DFT results

C₁₄H₁₈BrClN₂ [#2] by r2SCAN+rVV10 shifted to the HSE06 gap -> index of refraction at 589 nm for light polarized 28° from the c-axis 1.64, index of refraction at 41° to the b-axis for a wavelength of 589 nm 1.75, index of refraction at 589 nm along a principal axis tilted 36° from a 1.84
Sc2ZrNi2 [P4/mbm] by r2SCAN -> electric field gradient Vzz at Sc 2.44 ×10²¹ V/m², scandium electric field gradient (EFG) asymmetry parameter 0.69, absolute value of eQV_zz/h at the scandium nucleus 13.0 MHz, frequency of the uppermost Sc NQR line 2.64 MHz, electric field gradient Vzz at Zr 4.45 ×10²¹ V/m², zirconium electric field gradient (EFG) asymmetry parameter 0.00
V3Ni4Ga2 [P-3m1] by r2SCAN + spin-orbit coupling -> MAE/V -0.078 MJ/m³, magnetocrystalline anisotropy (MCA) -0.013 meV per magnetic atom
Na₇O₂I₃ [#139] by r2SCAN -> electron DOS effective mass 0.30 m_0, conduction band effective density of states Nc at 300 K 4.1e+18 cm^-3, energy offset of the second conduction band from the first 1.05 eV, effective mass of a hole (m*h) 6.6 m_0, effective hole mass for density of states calculations 7.9 m_0, VB effective density of states at 300 K 5.5e+20 cm^-3
Cd₃Te₂S [#156] by r2SCAN+rVV10 -> bulk modulus B 47 GPa
C14H20MnN2O10 [P-1] by r2SCAN+rVV10 -> electron effective mass at 10° from the a axis 1.5 m_0, electron effective mass along an axis tilted 12 degrees from [011] 5.6 m_0, electron effective mass along an axis tilted 12 degrees from [01−1] 22 m_0
ZrV₅P₃ [#11] by r2SCAN -> crystallographic density Dx 5.96 g/cm³
ScPtGe [#186] by r2SCAN -> wavelength at the reflectance minimum 700 nm, R at the reflectance dip 34 %